Computed values

Q: What does HSE06 hybrid DFT give for missing In atom near the interface of an Al2O3 film on In0.5Ga0.5As(110) (2.6 Å into the In0.5Ga0.5As from interface 2, the lower (110) face of In0.5Ga0.5As against Al2O3, at a site bonded to 4 As) (remark: one site in one model; one charge is only metastable; includes a wider rearrangement of the stack; the defect moves or rebonds away from this site; not converged with the cell's size; an unsure charge correction; this method missed its lab check)?
A: The trap energy ET − EV for the 0/-1 transition, with respect to the In0.5Ga0.5As valence band is -1.32 eV, the thermodynamic transition level (0/-1), energy below the conduction band edge of In0.5Ga0.5As is 1.84 eV, the Fermi level above the amorphous Al2O3 VBM at which charge states 0 and -1 have equal formation energy is 1.98 eV and the CTL (0/-1) depth below the a-Al2O3 CBM is 3.46 eV.